{"compound": "Sc3HfCo4", "space_group": "Pmmm", "system": "no spin", "method": "r²SCAN", "density of states within about 0.4 eV of the Fermi level [states/eV per atom]": 0.661}
{"compound": "IrBa2O6", "space_group": "Fm-3m, cubic", "system": "ε_biax = +4.5% in the (110) plane", "method": "r2SCAN+SOC", "density of states within about 0.2 eV of the Fermi level [states/eV per atom]": 0.650, "energy relative to the unstrained cell [meV/atom]": 17.97, "mean in-plane stress, positive in tension [GPa]": 3.969}